DFT results

A titanium vacancy (V_Ti) in rutile titanium dioxide (space group P42/mnm) (charge -1, spin 1/2, about C1 symmetry, nucleus: Ti with 6 O at 1.80 to 2.37 Å, 3.23 Å from the atom with the most spin) was studied in r2SCAN on HSE06 geometries (remark: this charge is never the stable one; the state is in doubt; in a test radical the isotropic part was over 25% off the all-electron value), where its ⁴⁷Ti Fermi contact term a_iso equals 0.68 MHz and its dipolar hyperfine constant T for ⁴⁷Ti (A∥ = a_iso + 2T) equals -0.37 MHz.

Within DD-PBE0 on HSE06 geometries, aluminum at the titanium position (Al_Ti) in tetragonal strontium titanate (space group I4/mcm) (charge 0, spin 1/2, about C1 symmetry, nucleus: Ti with 6 O at 1.82 to 2.16 Å, 2.16 Å from the atom with the most spin) (remark: this charge is never the stable one; some of the distortion may be the host's own) is found to have a ⁴⁷Ti Fermi contact term a_iso of 2.18 MHz, a dipolar hyperfine constant T for ⁴⁷Ti (A∥ = a_iso + 2T) of -0.15 MHz and an integrated spin magnetization in the atom's Voronoi volume of -0.019 electrons.

Within DD-PBE0 on HSE06 geometries, the titanium interstitial (Ti_i) in baddeleyite-type hafnium oxide (charge +3, spin 1/2, about C1 symmetry, nucleus: Ti with 6 O at 1.89 to 2.67 Å and 2 Hf at 2.57 to 2.69 Å, part of the defect and with the most spin) (remark: transition-metal guests' couplings missed their lab check; much of the isotropic part may be the PAW potential's error; the orbital term is left out, and may be large) is found to have a ⁴⁷Ti Fermi contact term a_iso of 16.6 MHz.